Simulation summary

crystal	symmetry	system	method	result
Ca3Cd2As4	C2/m	-	r²SCAN+rVV10	ρ 5.00 g/cc; energy relative to competing phases 36 meV atom⁻¹; E_coh 3.34 eV per atom; total density of states (TDOS) at E_F 0.10 per eV per atom
Ba3(O2)7	C2/m	-	r²SCAN+rVV10	largest site-resolved magnetic moment 0.56 μB; saturation magnetization 0.00 T; energy by which FM order is favored over the best competing order -16 meV per magnetic atom
InAlO3	R3m	-	DFT (r2SCAN)	magnetic moment per atom 0.00 Bohr magnetons per atom
ZrNi3Zn9	C2/m	interstitial hydrogen	DFT (r2SCAN)	binding energy (BE) of one additional H atom 0.00 eV; volume change on inserting one H atom 2.4 Å³; change in total magnetization of the cell upon insertion of one H atom 0.00 μB
Ga4As2O9	Pbam	-	DFT (r2SCAN)	magnetic moment per atom 0.00 Bohr magnetons per atom
TiMoC2	P6_3/mmc	-	DFT (r2SCAN)	ρ 6.91 g/cc; energy relative to competing phases -5 meV atom⁻¹; E_coh 7.01 eV per atom; total density of states (TDOS) at E_F 0.08 per eV per atom
Pt2BiSb3	R-3	-	DFT (r2SCAN)	magnetic moment per atom 0.00 Bohr magnetons per atom
MnRu3Ga4	Im-3m	-	DFT (r2SCAN)	E_f -0.34 eV per atom